At the harmonic transition-state theory on optB88-vdW//rev-vdW-DF2 level, CH<sub>3</sub>CH<sub>2</sub>I(ads) → CH<sub>2</sub>CH<sub>2</sub>I(ads) + H(ads) on Ir(111) with 1.9 nm⁻² of preadsorbed hexafluoroacetylacetonate (1.61 nm² cell, hfac: hexafluoroacetylacetonate) (remark: the same calculation in rev-vdW-DF2 missed its lab check on clean surfaces' barriers) shows a log10 of the forward rate constant in s⁻¹ (200 °C) of 3.8, a log10 of the forward rate constant in s⁻¹ (300 °C) of 5.2, a log10 of the forward rate constant in s⁻¹ (400 °C) of 6.3 and a log10 of the backward rate constant in s⁻¹ (300 °C, per site at unit coverages) of 6.3.